Simulation summary

Within PBE0, Cs₃AsO₄ (space group Imm2) is found to have a computed min. direct gap of 5.67 eV and a crystallographic density Dx of 4.56 g/cm3.

Rb2TeO3 (space group P21/c) was studied in r²SCAN, where its computed min. direct gap equals 4.30 eV.